Calculated properties

Formula & Space group & System & Theory & Remark & Result & experiment \\
\hline
CaIr2GaSi & P4/nmm & (100) surface, 6.2 Å film & HSE06 & doubtful: it includes the strain energy of another functional's geometry & surface energy σ 1.59 J/m^2 & - \\
Lu₂O₃ (101̄1) & R3̄c, no. 167 & thickness t = 9.2 Å & HSE06 & - & computed bandgap 4.10 eV & bulk Lu2O3 (Ia-3): band gap = 5.5 eV \\
GaAl5As6 & C222 & Zn substituting for Al (site 1 of 3), 1 in 10 & LDA & - & computed max. energy gap near EF 1.336 eV; computed E_gap (HOMO-LUMO) 0.000 eV & - \\
ZrPdAg (110) & I4mm, no. 107 & thickness t = 4.9 Å & rev-vdW-DF2 & - & vacuum work function 4.37 eV & - \\
Ba2AuP & R3m & (11-20) surface, 9.1 Å film & HISS+SOC & - & computed bandgap 0.98 eV & - \\
La₂Ni₃ZnSi₄ & P4̄m2, no. 115 & - & HSE06 & - & electronic DOS in a window of about ±0.4 eV centered on the Fermi energy 0.318 states/eV per atom & - \\
MgScHfFe & P4mm & (110) surface, 6.5 Å film & HSE12+SOC & doubtful & electronic DOS in a window of about ±0.2 eV centered on the Fermi energy 0.545 states/eV per atom & - \\
ScZnSn (010) & Pnma, no. 62 & thickness t = 6.4 Å & PBEsol & - & electronic DOS in a window of about ±0.2 eV centered on the Fermi energy 0.640 states/eV per atom & - \\
LaWB₄ & Cmmm, no. 65 & - & PBEsol & - & volume 11.3 Å³ per atom & - \\
RuRhZnSn & F4̄3m, no. 216 & - & PBEsol & - & electronic DOS in a window of about ±0.4 eV centered on the Fermi energy 0.361 states/eV per atom & - \\
Ca₂PdCuP₂ & P6̄m2, no. 187 & V(Ca)⁰ center, 24-atom host supercell & HISS & - & electronic DOS in a window of about ±0.4 eV centered on the Fermi energy 0.317 states/eV per atom & - \\
PdNiZnIn (110) & F4̄3m, no. 216 & thickness t = 10.9 Å & vdW-DF-cx & - & electronic DOS in a window of about ±0.2 eV centered on the Fermi energy 0.505 states/eV per atom & - \\
Ru₂CoNi₂Al₅ & P4/mmm, no. 123 & - & PBEsol+DMFT & - & maximum long-time d-shell magnetic moment in the paramagnetic phase 0.284 μ_B; largest instantaneous d-shell magnetic moment 1.364 μ_B & - \\
AgInSn & P2/m & neutral Sn vacancy, 24-atom cell & HSE06 & - & electronic DOS in a window of about ±0.4 eV centered on the Fermi energy 0.335 states/eV per atom & - \\
HfMoGa6 & P4/mmm & neutral Mo vacancy, 32-atom cell, from the pure elements & r2SCAN & - & energy of formation 0.26 eV & - \\
YbNi₂ & Fd3̄m, no. 227 & - & PBEsol & - & cell length a 7.001 Å & a = 7.06 Å (C15 Cu2Mg type) \\